Simulation summary

GGA-PBEsol predicts that MgIn2S4 in P-42m has a lowest Γ-point phonon frequency excluding acoustic modes (imaginary reported as negative) of 67.39 cm-1, an average high-frequency dielectric constant of 5.598 and a polarization-averaged long-wavelength refractive index of 2.366.
HSE gives ZrSiC2 in P3m1 (at 5 GPa) a theoretical band gap E_g of 1.40 eV.
HSE12s gives AgAl7 in Pmmm a mean atomic volume of 16.5 Å³ per atom.
r²SCAN predicts that ZrCuPdAl in F-43m has an intrinsic resistivity at 300 K of 43.0 μΩ cm.
Experimentally, unstrained NiAl (CsCl structure, Pm-3m) has a band gap of 0 eV (metallic, no gap). GGA-PBEsol predicts that B2 NiAl (+4.5% [001]/[110] shear strain) has a theoretical band gap E_g of 0.00 eV.
MS-PBEl gives TiNb2Ru3 in P4/mmm a heat of formation of -0.43 eV/atom.
r²SCAN+D3(BJ)-ATM predicts that ordered In0.75Al0.25P0.75As0.25 in Amm2 ((010) in-plane biaxial strain of +2.4%, no out-of-plane cell relaxation) has a lowest Γ-point phonon frequency excluding acoustic modes (imaginary reported as negative) of 56.91 cm-1.
AM05 predicts that Ru2AlSi2 in P-3m1 (remark: without LO-TO splitting) has a highest phonon wavenumber at q = 0 (without LO–TO splitting) of 394 cm-1.